PBEsol predicts that the band of the scissor of GeH2 bonded to Ge and Si (one mode per cell) at the reacting site after the step Ge2H6(g) → Ge2H5* + H* (at two bonded surface atoms (bare Si and bare Si)) on (110)-oriented silicon with hydrogen surface termination outside the reaction site (1.3 nm² cell) (remark: not checked against measurements; the product may have lower forms) has an infrared intensity (per cell, field normal to the surface) of 5.5 km/mol.

harmonic transition-state theory on RPBE//rev-vdW-DF2 gives the decomposition of surface-bound CH$_{3}$CH(CH$_{3}$)OH to surface-bound CH$_{3}$CH(CH$_{2}$)OH and H on Mo(110) with 10.7 coadsorbed F atoms per nm² (1.12 nm² cell) (remark: the layer has a lower arrangement that the search missed; the layer rearranges into a higher form than its reference, and a lower one may exist; may be too fast, as any rise to the separated fragments isn't counted) a log10 of the forward rate constant in s⁻¹ (200 °C) of -3.8, a log10 of the forward rate constant in s⁻¹ (300 °C) of -1.0 and a log10 of the forward rate constant in s⁻¹ (400 °C) of 0.9.

r²SCAN-D4//ωB97X-D3(BJ) predicts that the gas-phase conversion of MoHCl$_{3}$ to MoH$_{2}$Cl$_{2}$ via protonolysis by H$_{2}$ with release of HCl (remark: the same calculation in ωB97M-V missed its lab check on activation energies; the saddle lies below the separated products) has an activation enthalpy at 298 K (from separated reactants, triplet path) of 119.2 kJ/mol.

ωB97M-V/SMD//B3LYP-D4 gives aqueous W-O scission with the HF/H$_{3}$O⁺ pair as the etchant (WO$_{2}$(OH)-OWO$_{2}$OH cluster for WO$_{3}$) (3 further explicit waters, etchant at 1 mol/L, its parts already together, a path on which the metal first binds the new group) (remark: this method missed its lab check; includes the metal's uptake of water; the metal may hold too few waters; forms with a further bridge, which can be much lower, were left out) an electronic energy of the reactant complex relative to the separated reactants of -110.2 kJ/mol, an electronic energy of the first transition state relative to the separated reactants (W-F forms and H transfer) of -79.9 kJ/mol and an electronic energy of the intermediate relative to the separated reactants (with the bond whole and a new group other than water on the metal) of -154.6 kJ/mol.

PBEsol on rescaled r²SCAN geometries gives a free-standing 1.02 nm diameter [110] nanowire of TaN (space group Fm-3m) (24 atoms per repeat, as Ta12N12, 300 K, current along the wire) (remark: not checked against measurements) a ballistic conductance (Fermi level shifted by -0.2 eV) of 5.94 G₀, a ballistic conductance (Fermi level shifted by -0.1 eV) of 5.09 G₀, a ballistic conductance (Fermi level shifted by +0.1 eV) of 5.13 G₀ and a ballistic conductance (Fermi level shifted by +0.2 eV) of 6.64 G₀.

PBEsol + non-self-consistent spin-orbit coupling on rescaled r²SCAN geometries gives a free-standing 0.71 nm thick (111) film of Au (space group Fm-3m) (3 atomic layers, with 6.8 O atoms/nm² adsorbed in an ordered layer on the top face, 300 K, current along [10-1]) (remark: not checked against measurements; partly reconstructed from the ideal cut) a ballistic conductance per width (Fermi level shifted by -0.2 eV) of 4.17 G₀/nm, a ballistic conductance per width (Fermi level shifted by -0.1 eV) of 4.37 G₀/nm, a ballistic conductance per width (Fermi level shifted by +0.1 eV) of 4.68 G₀/nm and a ballistic conductance per width (Fermi level shifted by +0.2 eV) of 4.64 G₀/nm.

HSE06 at r²SCAN's lattice gives the $\mathrm{Si_{Zr}}$–$\mathrm{Sc_{Zr}}$ center in monoclinic ZrO$_{2}$ (charge -1, C1 symmetry, local vibrational mode: the highest of 3) (remark: its lab check passed, but had no case like this) a harmonic wavenumber of 916 cm-1.

PBEsol gives the band of the Mo-N stretch of N bonded to Mo and Si (mixed with the twist of NH2 bonded to two Si; Si-N stretch of N bonded to Mo and Si; one mode per cell) at the reacting site after the step N-MoF5* + N2H4 → N-MoF4(NHNH2)* + HF (earlier: MoF6 binds at N-H and loses F as HF; one surface proton had also moved) on β-Si$_{3}$N$_{4}$(0001) with NH$_{2}$ and NH coverages of 6.0 and 6.0 nm⁻² (1.5 nm² cell) (remark: not checked against measurements; the product may have lower forms) an infrared intensity (per cell, field normal to the surface) of 180 km/mol.

r2SCAN predicts that an In atom (bonded to 6 O; to 5 O without the defect; 2.71 Å from the defect) at interstitial H (charge -1; as a hydroxyl; nearest metals In at 2.5 Å, In at 2.7 Å, In at 2.7 Å, In at 2.7 Å and In at 2.8 Å) in amorphous In-Ga oxide (In:Ga = 2:1) (remark: not checked against measurements; a learned potential made the glass; metals trap two of the electrons, and in HSE06 such forms are almost never as stable as charge +1; includes a lasting rearrangement of the glass; without the cell's charged background, about 0.2 eV higher per unit of positive charge; with the core hole its sign may differ) has an initial-state In 1s binding-energy shift (relative to its element's mean in the defect-free film) of 0.04 eV and an initial-state In 1s binding-energy shift (relative to the same atom without the defect) of -0.32 eV.

HSE06//r²SCAN+rVV10 gives hydroxylated rutile SnO$_{2}$(110) carrying 4.7 atop and 4.7 bridging OH per square nanometre, after 4.7 OH per square nanometre were swapped for Br (1.29 nm² cell) (remark: sensitive to the slab's thickness) a shift of the vacuum level from the unmodified surface (against the potential deep in the slab) of 0.62 eV.

PBEsol at r²SCAN's lattice predicts that the $\mathrm{P_{Te}}$–$\mathrm{As_{Te}}$ center in CdTe (charge +2, C1 symmetry, local vibrational mode: the 2nd highest of 5 found about its light atoms, mainly a stretch of Cd-P) (remark: the defect has a further local mode, which wasn't calculated) has a harmonic wavenumber (64-site cell, one k-point) of 310 cm-1.

HSE06+D3(BJ)//r²SCAN+rVV10 gives a 4-atom Pt cluster on monolayer MoTe2 (lowest form found, unreacted with the surface) (remark: the same calculation in r2SCAN+rVV10 missed its lab check) a binding energy per atom against isolated adatoms (positive if bound) of 0.41 eV, a binding energy per atom against free atoms (positive if bound) of 4.03 eV and an energy to split into adsorbed clusters of 2 and 2 atoms of 1.70 eV.

DLPNO-CCSD(T)/CBS//B3LYP-D4 plus ωB97M-V/SMD solvation with no outer waters gives the aqueous equilibrium [Pb(SO4)(H2O)3] + SO4²⁻ ⇌ [Pb(SO4)2(H2O)3]²⁻ (ligand, in any protonation state: sulfate) (remark: the same calculation in ωB97M-V/SMD missed its lab check; the method's mean absolute error on like measurements is 9.5 log units) a log10 of the binding constant at 25 °C of 5.0.

LAK on r²SCAN geometries predicts that an H atom (neighbours Ga at 1.61 Å (which has 4 O), In at 2.14 Å (4 O); nearest O at 2.45 and 2.47 Å) at an O vacancy holding one H (charge -1; as H on metal; the missing O was bonded to 1 In, 2 Ga and 1 Zn; nearest metals In at 1.6 Å, Ga at 2.0 Å, Ga at 2.1 Å, Zn at 2.7 Å and Ga at 3.5 Å) in amorphous In-Ga-Zn oxide (In:Ga:Zn = 2:3:1) (remark: such values missed their lab check, which had only other elements; a learned potential made the glass; it may ionize in a larger cell; metals trap two of the electrons, and in HSE06 such forms are almost never as stable as charge +1) has a quadrupole coupling C_Q of ²H of 0.074 MHz and a field-gradient asymmetry η of 0.09.

r2SCAN predicts that tetragonal P42/nmc Hf$_{0.5}$Zr$_{0.5}$O$_{2}$ with Y and Mo substituting 12.5% and 6.25% of the cations, respectively (stress-free, one quasi-random Hf13Zr13Y4Mo2O64 cell) (remark: not checked against measurements; the tetragonal cell is distorted, and is tetragonal only on average) has a calculated band gap (counting any defect levels) of 2.6 eV.

r²SCAN+rVV10 predicts that ZnO in the sodium chloride structure with Li occupying 4.17% of the cation positions and 2.08% of the O positions left vacant to balance the charge (stress-free, one quasi-random Zn46Li2O47 cell) has a mean Bader charge of Zn of 1.33 e, a mean Bader charge of Li of 0.90 e and a mean Bader charge of O of -1.34 e.

r²SCAN+rVV10 gives an O atom (in O2; bonded to O, and to Pd of the surface) of reacted O3 (split into O2 (on Pd) and O (on Pd)) on bare Pd(111) (coverage 0.95 per nm²) (remark: other products may be lower) a bond length O-O of 1.35 Å, a bond length O-Pd (to the surface) of 2.00 Å and a height above the adsorbate-free surface's top heavy atom of 1.9 Å.

LDA gives layered hexagonal (held flat) AlN with Mg on 8.33% of the cation sites and Hf on 8.33% of the cation sites (clamped to the wurtzite phase's (0001) plane at -2% biaxial strain, one quasi-random Al40Mg4Hf4N48 cell) (remark: not checked against measurements) a lattice constant a of 3.092 Å and a lattice constant c of 4.526 Å.

HSE06 ΔSCF on r²SCAN+rVV10 geometries gives a surface O atom (bonded to H and Si, and to Hf of the adsorbate; level with the adsorbate-free surface's top heavy atom) beside the adsorbed product of the step O-Hf(OEt)3* → O-HfH(OEt)2* + MeCH=O (earlier: Hf(OEt)4 monomer binds at O-H and loses OEt as EtOH) on low-cristobalite SiO$_{2}$ (101) facet terminated by single silanols at 4.9/nm² (coverage 0.61 per nm²) (remark: its lab check passed, but had no case like this; the product may have lower forms) a core-level O 1s binding energy (from the vacuum level of the adsorbate-free surface, calibrated to one measured line) of 539.26 eV and a core-level O 1s binding-energy shift (relative to the substrate's own line) of 1.31 eV.

DD-RSH-CAM predicts that $\mathrm{Ti_{Zn}}$ in Zn$_{4}$SeS$_{3}$ (space group P-43m) (an ordered alloy) (remark: this method missed its lab check on levels) has a zero phonon line (hole capture at charge 0) of 2.02 eV, a relaxation energy (hole capture at charge 0) of 0.36 eV, a mean phonon energy (hole capture at charge 0) of 36 meV, a lower bound on the Huang Rhys factor (hole capture at charge 0) of 10.1, a classical barrier to nonradiative capture (hole capture at charge 0) of 1.89 eV and an emission peak if radiative (hole capture at charge 0) of 1.66 eV.

HSE06 gives $\mathrm{Fe_{i}}$ in tellurobismuthite (Bi$_{2}$Te$_{3}$) (remark: a lower state may be missing; spin-orbit coupling matters here, and is left out; less sure for a partly filled d or f shell; this method missed its lab check) a transition level above valence band (+2/+1) of 0.84 eV and a transition level below conduction band (+2/+1) of 0.02 eV.

HSE06 gives interstitial O in amorphous In-Ga-Zn oxide (In:Ga:Zn = 4:2:3) (remark: a learned potential made the glass; not checked against measurements; it may sooner change its charge at some sites; a lower hop is often missed; the sites that gave a value needn't be typical) a standard deviation over sites of the lowest single-hop barrier (charge -2, the spare oxide ion moves on) of 0.32 eV.

r²SCAN+rVV10 gives single Ga atom on freestanding pristine monolayer SnS$_{2}$ in the 1T phase (remark: this method missed its lab check; a lower state that displaces an atom of the sheet isn't counted) a binding energy (at its deepest site, against the free atom, positive if bound) of 2.25 eV and an energy relative to bulk Ga (at its deepest site) of 0.78 eV.

r2SCAN predicts that an O atom (bonded to 4 In; 2.64 Å from the defect) at an O vacancy holding one H (charge +1; as H on metal; the missing O was bonded to 3 In and 1 Ga; nearest metals In at 2.1 Å, Ga at 2.2 Å, In at 2.2 Å, In at 2.5 Å and In at 3.4 Å) in amorphous indium-gallium oxide (3:1 In:Ga) (remark: not checked against measurements; a learned potential made the glass; without the cell's charged background, about 0.2 eV higher per unit of positive charge; with the core hole its sign may differ) has an initial-state O 1s binding-energy shift (relative to its element's mean in the defect-free film) of 0.25 eV and an initial-state O 1s binding-energy shift (relative to the same atom without the defect) of 0.12 eV.

LDA predicts that a TiO$_{2}$/SnO$_{2}$ superlattice (anatase structure, (001) orientation) (2 and 1 cation planes in turn, stress-free, space group I41/amd, the ideal anatase cell's axes a ≤ b, single domain at 0 K and fixed strain) (remark: the same calculation in r2SCAN+rVV10 missed its lab check) has a mean static permittivity of 38.5, a static permittivity normal to the layers of 16.0, a static permittivity along a of 49.7, a static permittivity along b of 49.7 and a static permittivity along c of 16.0.

r2SCAN gives a near-interface Si dangling-bond defect (two Ge neighbors, one O neighbor) in HfO$_{2}$/SiO$_{2}$/strained Si$_{0.75}$Ge$_{0.25}$(001) (lattice-matched in plane to Si) (0.4 Å into the Si0.75Ge0.25 from interface 4, the lower (001) face of Si0.75Ge0.25 against SiO2, total charge 0, reaction: Si• + HF → Si-F + H) (remark: one path at one site in one model; the released atom ends up bonded, not free; an end point may not be fully relaxed; more than one step, with one saddle converged; the path dips below its start; not checked against measurements) a forward barrier of 1.48 eV.

HSE06 predicts that an As vacancy near the interface of pseudomorphic In0.5Ga0.5As on InP(001) (6.6 Å into the In0.5Ga0.5As from interface 1, at a site bonded to 2 Ga + 2 In) (remark: one site in one model; shallow levels aren't counted) has a stable charge across the gap of In0.5Ga0.5As of 1 e.

r2SCAN predicts that RhSi (space group P213) (B20 structure, in shear on (001) along [100], other stresses relaxed) has a true shear stress (at 1.4% shear strain) of 1.44 GPa, a true shear stress (at 3.5% shear strain) of 3.57 GPa, a true shear stress (at 7% shear strain) of 6.96 GPa, a true shear stress (at 10.5% shear strain) of 9.96 GPa, a true shear stress (at 14% shear strain) of 12.1 GPa and a true shear stress (at 15.8% shear strain) of 12.6 GPa.

rev-vdW-DF2 gives interstitially dissolved oxygen just under the stepped (211) face of iridium (1.4 O atoms/nm², most stable site 2.15 to 4.3 Å deep) (remark: this method missed its lab check on pure metals) an absorption energy (O taken from gaseous H2O minus H2, negative if exothermic) of 4.42 eV and an energy relative to O on the surface of 4.65 eV.

r²SCAN with HSE06 band edges gives $\mathrm{P_{Ga}}$ in luzonite Ga$_{3}$AlAs$_{4}$ (an ordered alloy, in the growth that favours it most, with chemical potentials relative to the elements of -0.24 eV for P and -0.9 eV for Ga) (remark: the defect may not keep this charge in a larger cell; not checked against measurements) a formation energy with Fermi level at valence band top (charge -2) of 5.79 eV.

r2SCAN gives a Ga atom (bonded to 4 O; to 5 O without the defect; 3.08 Å from the defect) at an O vacancy holding one H (charge -1; as H on metal; the missing O was bonded to 1 Ga and 3 Zn; nearest metals Ga at 1.6 Å, Zn at 1.8 Å, Zn at 2.1 Å, Zn at 2.7 Å and Ga at 3.2 Å) in amorphous Ga-Zn oxide (Ga:Zn = 1:5) (remark: such values missed their lab check; a learned potential made the glass; metals trap two of the electrons, and in HSE06 such forms are almost never as stable as charge +1) a quadrupole coupling C_Q of ⁷¹Ga of -17.0 MHz and a field-gradient asymmetry η of 0.74.

HSE06 on r²SCAN geometries gives a Ga atom (bonded to 4 O at 1.83 to 1.86 Å) in amorphous Ga2O3 (defect-free, quenched sample 7) (remark: such values missed their lab check; a learned potential made the glass) a quadrupole coupling C_Q of ⁷¹Ga of 15.4 MHz.